{"compound": "extra In atom at an interstitial site near the amorphous Al2O3/amorphous InGa3Zn2O8 interface", "system": "1.7 Å into amorphous InGa3Zn2O8 from interface 1, bonded to 5 O at charge +3 and to 3 O + 1 Zn at charge +1", "method": "HISS", "remark": "one site in one model; shallow levels aren't counted; includes a wider rearrangement of the stack", "stable charge state at the a-InGa3Zn2O8 VBM [e]": 3, "stable charge state with the Fermi level at the conduction band minimum of a-InGa3Zn2O8 [e]": 1}